Formula	Space group	System	Theory	Result
IrMnSi	P-62m	-	DFT-r2SCAN	ρ 10.85 g/cm3; E_hull (compound itself excluded from the hull) 36 meV/atom; cohesive energy (E_coh) 5.69 eV atom⁻¹; N(EF) 0.25 per eV per atom
Au2(SO3)Se3	Pmma	-	r²SCAN+rVV10	ρ 5.82 g/cm3; E_hull (compound itself excluded from the hull) 135 meV/atom; cohesive energy (E_coh) 3.46 eV atom⁻¹; N(EF) 0.29 per eV per atom
In2Ni2O5	P2/c	-	r²SCAN+U	maximum atomic magnetic moment μ_max 1.66 μ_B; net magnetization 0.00 T; min(E_non-FM) − EFM -57 meV per magnetic atom
vanadium monohydride	I-4m2	spin polarisation off	DFT-r2SCAN	mean atomic volume 8 A^3/atom